First-principles data

Ac2PuN4 (I4/mmm); r2SCAN; ρλ along the worst axis 355 ×10⁻¹⁶ Ω m²; transport spin polarization P_t 100 %
Pd8ZnP2 (C2/m); r2SCAN; ρλ along the worst axis 22.6 ×10⁻¹⁶ Ω m²
Sr3GaSn2 (Pnma); r2SCAN; ρλ along the worst axis 195 ×10⁻¹⁶ Ω m²
CaMg8Pd4 (I4/mmm); r2SCAN; ρλ along the worst axis 19.8 ×10⁻¹⁶ Ω m²